PBEsol run on rhombohedral perovskite PrAlO₃ finished: density of states within about 0.2 eV of the Fermi level = 1.765 states/eV per atom, spin polarisation near the Fermi level = 100 %, largest spin moment on one atom = 1.893 μB
HSE06 run on Nb1 Ni2 V3 (Fmm2, #42), using the Ta₃NbNi₂ cell parameters finished: density of states within about 0.2 eV of the Fermi level = 0.563 states/eV per atom
r²SCAN run on Ga1 Sr1 Zn1 (Imm2, #44) finished: density of states within about 0.2 eV of the Fermi level = 0.408 states/eV per atom, Drude plasma energy (mean over directions) = 3.404 eV, resistivity times mean free path, ρλ (mean over directions) = 23.61 10⁻¹⁶ Ω m²
LDA run on Cu1 Lu1 Y2 (P4/mmm, #123) finished: density of states within about 0.2 eV of the Fermi level = 1.307 states/eV per atom, mean Fermi velocity = 2.839 10⁵ m/s